Calculated properties

harmonic transition-state theory on RPBE//rev-vdW-DF2 predicts that CH2NH(ads) → CH2(ads) + NH(ads) on mixed-terminated (Si/Ti) Ti5Si3(0001) (remark: the program warned about an electronic state) has a log10 of the forward rate constant in s⁻¹ (200 °C) of 5.5, a log10 of the forward rate constant in s⁻¹ (300 °C) of 6.9, a log10 of the forward rate constant in s⁻¹ (400 °C) of 7.9, a log10 of the backward rate constant in s⁻¹ (300 °C, per site at unit coverages) of -8.2 and a log10 of the reaction probability per collision from the gas (300 °C) of 0.0.